gaseous CF3CF=CH2, name: 2,3,3,3-tetrafluoropropene by B2GP-PLYP-D3(BJ)//ωB97X-D3(BJ) => VIE 11.19 eV, adiabatic ionisation energy 10.72 eV
β-phase Ga2O3(010) with an amorphous SiO2 overlayer, model's 63 O atoms bonded to two Si in the amorphous SiO2 in a stack by PBEsol on HSE06 geometries (remark: atoms' shifts narrowly missed their lab check; one small model of the interface; includes this model's interface dipole) => mean initial-state O 1s binding-energy shift (relative to the mean line inside the β-Ga2O3) -0.45 eV, lowest initial-state O 1s binding-energy shift (relative to the mean line inside the β-Ga2O3) -0.94 eV, highest initial-state O 1s binding-energy shift (relative to the mean line inside the β-Ga2O3) 0.73 eV
elementary step cyclo[CH(O)CH2CH2CHCHCH2CH2CH]* → cyclo[CCH2CH2CH(O)CHCH2CH2CH]* + H* on the Ru(0001) surface by optB88-vdW//rev-vdW-DF2 (remark: not checked against measurements) => reaction energy with each species adsorbed separately -0.40 eV
the Σ3 (33-2)/(-1 -1 14)[1-10] asymmetric tilt grain boundary in bcc Ta by PBEsol + Landauer transport (remark: the same calculation in r2SCAN missed its lab check) => RA 0.508 fΩ m², 1 − T̄ for electrons incident from the (33-2) grain (T̄ = mean transmission probability) 46.8 %, 1 − T̄ for electrons incident from the (-1 -1 14) grain (T̄ = mean transmission probability) 48.4 %, conductance per area from the Landauer formula 0.9376 ×10¹⁵ S/m²
interstitial O in non-crystalline In-Ga oxide of metal ratio In:Ga = 1:5, at a site where it rests at charge 0 as a peroxide ion, with O bonded to Ga at 1.88 Å, Ga at 1.96 Å, and O bonded to Ga at 1.87 Å, Fermi level at the conduction band minimum, against ½O2 by HISS (remark: a learned potential made the glass; not checked against measurements, and a related check on crystals missed; a single hole may be bound too weakly; one site in one model) => defect formation energy E^f[X^q] for q = -1 0.01 eV
the gas-phase dissociation GaH3(CO) → GaH2(CO) + H by CCSD(T)//ωB97X-D3(BJ) (remark: not checked against measurements) => energy required to break the bond at T = 0 K 3.30 eV
HfO2/GaAs(110), model's 2 Hf atoms bonded to five O in the amorphous HfO2 in a stack by PBEsol on HSE06 geometries (remark: atoms' shifts narrowly missed their lab check; one small model of the interface; the frozen core made Hf's shifts 21% too large in test molecules) => average initial-state hafnium 4f core-level binding energy shift with respect to the mean line position within the amorphous HfO2 -0.31 eV, lowest initial-state Hf 4f BE shift with respect to the average line position inside the a-HfO2 -0.65 eV, maximum Hf 4f binding-energy shift in the initial-state approximation, referenced to the mean in the amorphous HfO2 interior 0.04 eV
substitutional O at a site 4.4 Å below the Ir(111) surface, oxygen relaxes away from the ideal site by r2SCAN+rVV10 on rescaled rev-vdW-DF2 geometries (remark: the same calculation in rev-vdW-DF2 missed its lab check on pure metals) => ΔE for host + H2O(g) → host with O replacing one Ir + H2(g) + Ir(s) 4.23 eV
Cu (111), bare, reaction RuO4 → RuO3* + O* at a full inhibitor layer of HCOOH (bound by HCOOH → CHO2* + ½ H2; 6.7 per nm²), surface cell area 1.48 nm², p = 10 Pa by transition-state theory on optB88-vdW//r2SCAN+rVV10 (remark: not checked against measurements; a surface atom is drawn up, over an unknown barrier; an unconfirmed saddle; the inhibitors move aside, over an unknown barrier; with estimated vibrations) => log10 of the forward rate constant from the adsorbed state (s⁻¹) at 250 °C 2.9
gas-phase reaction MnI(CO)5 → MnI(CO)4 + CO by a collision-limit estimate on ωB97M-V//PBE0-D3(BJ) (remark: not checked against measurements) => log10 of an upper bound on the high-pressure rate constant in s⁻¹ at 200 °C 5.5, log10 of an upper bound on the high-pressure rate constant in s⁻¹ at 300 °C 7.8, log10 of an upper bound on the high-pressure rate constant in s⁻¹ at 400 °C 9.4
low-cristobalite SiO2(101) with 4.9 F per nm², ligand transfer F* + SOCl2 → Cl* + SOFCl, which hands Cl to a top Si atom (originally bonded to 3 O and 1 F), 1.63 nm² supercell by r2SCAN+rVV10 => ZPE correction to the activation energy from the adsorbed state -0.03 eV, zero-point contribution to the energy of the transition state above the separated reactants -0.01 eV, ZPE correction to E_ads before reaction 0.01 eV, ΔE_ZPE for the reaction, from isolated reactants to isolated products -0.01 eV
3C polytype of SiC (F-43m) with gallium substituting for 6.25% of the carbon at a dopant density of 3.0×10²¹ cm⁻³, neutral dopants in a periodic supercell, undoped r2SCAN lattice parameters, without SOC by TASK on r2SCAN geometries (remark: not checked against measurements; its carriers are neither clearly free nor bound; the valence band edge is ill-defined) => computed mean energy of the second-lowest minority-spin impurity band in the gap (above the valence band edge) 1.12 eV, computed bottom of the second-lowest minority-spin impurity band in the gap (above the valence band edge) 0.70 eV, computed top of the second-lowest minority-spin impurity band in the gap (above the valence band edge) 1.51 eV, filling of the second-lowest minority-spin impurity band in the gap 73 %, share on Ga of the second-lowest minority-spin impurity band in the gap 31 %, fraction of the second-lowest minority-spin in-gap impurity band localized on the neighbors of Ga 24 %